Calculated properties

Se₄Ta₃Te₄W [P3m1, trigonal] | rVV10 | bulk elastic modulus 40 GPa
PdTa₃ [Pm3̄n, cubic] | optPBE-vdW | bulk elastic modulus 204 GPa
BaMgAu2V2O8 [P-3] | DFT-PBEsol (remark: doubtful) | hole conductivity effective mass (directional harmonic mean) 1.376 m_e
Sn5S2Se2Te [R3m], -1.2% biaxial strain in the (10-10) plane | DFT-r2SCAN (remark: doubtful: differences from other cells or methods may come from unequal k-meshes, smearings or other settings) | lowest optical phonon frequency at Γ (imaginary shown as negative) -71.14 cm⁻¹